First-principles data

With DFT-r2SCAN, we obtain for interstitial H at the 52.2° Σ75 asymmetric GB in bcc Mo with (3 -4 0)/(2 -11 10) planes (site no. 3 of 210 in order of increasing energy from a machine-learning potential, 0.67 solutes per nm²) a minimum H-Mo internuclear distance of 1.93 Å, a Bader partial charge on the H solute of -0.44 e and an atomic volume of the H solute (Voronoi) of 12.3 Å³.